Computed values

## TlSb31O48 [P1]
r2SCANh results
ρ_calc: 5.76 g/cm^3
formation energy with respect to competing phases: 41 meV per atom

## Co₃Ge₄Ni [Pm]
r²SCAN results
ρ_calc: 8.35 g/cm^3
atomization energy per atom: 4.43 eV/atom
D(EF): 0.14 per eV per atom

## NaSi₆W₃ [P4/mmm]
r2SCAN+rVV10 results
ρ_calc: 8.14 g/cm^3
formation energy with respect to competing phases: 68 meV per atom
atomization energy per atom: 5.76 eV/atom
D(EF): 0.32 per eV per atom

## Nb₇Ni₃O₂₀ [P1̄]
r²SCAN results
ρ_calc: 5.67 g/cm^3
formation energy with respect to competing phases: 20 meV per atom
atomization energy per atom: 6.43 eV/atom

## AlGaSb₂ [I4̄2d]
r²SCAN results
ρ_calc: 4.85 g/cm^3
formation energy with respect to competing phases: 3 meV per atom
atomization energy per atom: 3.12 eV/atom

## Hf₄KN₅ [R3̄m]
r2SCAN+rVV10 results
ρ_calc: 10.67 g/cm^3
formation energy with respect to competing phases: 23 meV per atom
atomization energy per atom: 6.95 eV/atom
D(EF): 0.15 per eV per atom

## AlFeW₁₀ [P3m1]
r²SCAN results
ρ_calc: 17.14 g/cm^3
formation energy with respect to competing phases: 91 meV per atom
atomization energy per atom: 7.28 eV/atom
D(EF): 0.43 per eV per atom

## AlGaK₂Te₄ [I4̄2m]
r2SCAN+rVV10 results
ρ_calc: 4.48 g/cm^3
formation energy with respect to competing phases: 1 meV per atom
atomization energy per atom: 3.21 eV/atom

## MgAgAs-type AuScSn
r²SCAN results
ρ_calc: 8.87 g/cm^3
formation energy with respect to competing phases: -165 meV per atom
atomization energy per atom: 4.39 eV/atom

## In₂IrLi [Fm3̄m]
r²SCAN results
ρ_calc: 10.47 g/cm^3
formation energy with respect to competing phases: -18 meV per atom
atomization energy per atom: 3.78 eV/atom
D(EF): 0.35 per eV per atom

## Mg3Hg4Cd8InS16 [P-4m2]
HSEsol results
ρ_calc: 5.09 g/cm^3
formation energy with respect to competing phases: 48 meV per atom

## AsCa₁₅Hf₁₅LaO₄₈ [P1]
r²SCAN results
ρ_calc: 6.90 g/cm^3
formation energy with respect to competing phases: 27 meV per atom
atomization energy per atom: 6.94 eV/atom

## C₄HfSc₂Ti₂ [C2/m]
r²SCAN results
ρ_calc: 5.84 g/cm^3
atomization energy per atom: 6.86 eV/atom
D(EF): 0.317 per eV per atom

## Ba₁₆O₄₈PtSr₇U₈ [I4/mmm]
PBEsol results
ρ_calc: 6.81 g/cm^3

## CaGa₃NiSc [I4̄m2]
r²SCAN results
ρ_calc: 5.03 g/cm^3
formation energy with respect to competing phases: 109 meV per atom
atomization energy per atom: 3.74 eV/atom
D(EF): 0.54 per eV per atom

## Cd₃₀Se₃₂Ti [P4̄3m]
r2SCAN+rVV10 results
ρ_calc: 5.54 g/cm^3
formation energy with respect to competing phases: 39 meV per atom
atomization energy per atom: 2.80 eV/atom

## Pb2Lu2O7 [Fd-3m]
r²SCAN results
ρ_calc: 9.89 g/cm^3
formation energy with respect to competing phases: 53 meV per atom
atomization energy per atom: 5.36 eV/atom

## K₄Se₉Ta₂ [P1]
r²SCAN results
ρ_calc: 4.12 g/cm^3
formation energy with respect to competing phases: 39 meV per atom
atomization energy per atom: 3.86 eV/atom

## MgPtO2(OH)2 [P21/c]
r²SCAN results
ρ_calc: 7.08 g/cm^3
formation energy with respect to competing phases: -40 meV per atom
atomization energy per atom: 4.37 eV/atom

## Cu₂GaSr₂ [Immm]
r²SCAN results
ρ_calc: 5.10 g/cm^3
atomization energy per atom: 3.04 eV/atom
D(EF): 0.582 per eV per atom

## BNi₂Pt₂ [P6₃/mmc]
r²SCAN results
ρ_calc: 14.67 g/cm^3
formation energy with respect to competing phases: 127 meV per atom
atomization energy per atom: 5.48 eV/atom
D(EF): 0.81 per eV per atom

## Nb₄CH₃S₈ [R3m]
vdW-DF3-opt2 results
ρ_calc: 3.68 g/cm^3
formation energy with respect to competing phases: 39 meV per atom
D(EF): 0.33 per eV per atom

## Be₁₃Ca [Fm3̄c]
r²SCAN results
ρ_calc: 1.94 g/cm^3
atomization energy per atom: 3.78 eV/atom
D(EF): 0.105 per eV per atom
experimental value: density = 1.904 g/cm³ (X-ray density)

## C₈Ti₇W [Fm3̄m]
r²SCAN results
ρ_calc: 6.31 g/cm^3
formation energy with respect to competing phases: -3 meV per atom
atomization energy per atom: 7.25 eV/atom
D(EF): 0.23 per eV per atom